Simulation summary

At the optB86b-vdW level, 2L-SnSe2 (antiparallel, AbC AcB → AbC BaC sliding) (compressive normal stress of 8 GPa across the layers, letters run bottom to top, capital letters denote anions) (remark: not checked against measurements; sensitive to the choice of valence shells) shows a line energy of a shear domain wall in the Frenkel-Kontorova model of 1.534 eV/nm, an energy per unit length of a tensile strain soliton (FK model) of 2.486 eV/nm and a tensile domain wall width (Frenkel-Kontorova model) of 2.47 nm.
According to HSE06 (partly with r2SCAN force constants) + T-matrix and Boltzmann transport, hafnium at the indium position in InAs (indium arsenide) (net charge +1 per defect, number density 1 x 10^20/cm^3, scattering by free charge carriers excluded) (remark: the same calculation in r2SCAN missed its lab check on dopants that give free carriers) has a mode-averaged phonon scattering rate at 0.5 THz due solely to defect-induced mass disorder of 0.019 ns⁻¹, a mode-averaged phonon scattering rate at 1 THz due solely to defect-induced mass disorder of 0.69 ns⁻¹, a mode-averaged phonon scattering rate at 1.5 THz due solely to defect-induced mass disorder of 16 ns⁻¹ and a mode-averaged phonon scattering rate at 2 THz due solely to defect-induced mass disorder of 7.8 ns⁻¹.
At the DFT-PBEsol level, monoclinic (P21/c) ZrO2 with Ca on 6.25% of the cation sites and compensating vacancies on 3.12% of the O sites (stress-free, one quasi-random Zr30Ca2O62 cell) shows an average clamped static dielectric constant of 20.1, a lowest principal low-frequency permittivity at constant strain, electronic plus ionic of 17.2, a middle eigenvalue of the static dielectric tensor at fixed strain of 20.9 and a highest principal static k value at fixed strain of 22.2.
At the r2SCAN+rVV10 level, one Ne atom in methylated silica glass (SiCOH) with three Si atoms for every two methyl groups (simulation cell Si27C18O45H54) (lowest-energy interstitial site of one cell, centre 2.35 Å from the nearest pristine host atom, shortest contact with the host Ne···H 2.49 Å) (remark: not checked against measurements; the glass is a bond-switching model) shows a ΔE_sol (free gas → dissolved state, negative if exothermic) of -0.12 eV and a ZPE correction to the solution energy of 0.01 eV.
According to r2SCAN+rVV10//rev-vdW-DF2, N(CH3)3 adsorbed on θ-CuAl2(001) with Al termination (remark: the same calculation in rev-vdW-DF2 missed its lab check on binding energies) has a ΔG of adsorption at 200 °C and a pressure of 10 Pa, harmonic adsorbate model of 0.22 eV, a ΔG of adsorption at 300 °C and a pressure of 10 Pa, harmonic adsorbate model of 0.47 eV and a ΔG of adsorption at 400 °C and a pressure of 10 Pa, harmonic adsorbate model of 0.72 eV.
At the B2GP-PLYP-D3(BJ)//ωB97X-D3(BJ) level, the gas-phase dissociative electron attachment e⁻ + MgH → Mg + H⁻ (remark: not checked against measurements) shows a 0 K thermochemical limit for the reaction of 0.72 eV.
At the RPBE//rev-vdW-DF2 level, Al(N(CH3)2)Cl* → AlCl* + N(CH3)2* on the Al-terminated Al3Ti(110) surface (remark: this method puts whole depositions too far uphill) shows a ΔEr (each adsorbed species calculated separately) of 0.37 eV.
According to rev-vdW-DF2, CF2 on unpassivated, bare W(110) (molecularly adsorbed at 0.88 per nm²) (remark: the same calculation in r2SCAN+rVV10 missed its lab check; at best metastable, as a reacted form is lower in r2SCAN+rVV10) has an adsorbate binding energy Eb (more negative = stronger binding) of -2.50 eV.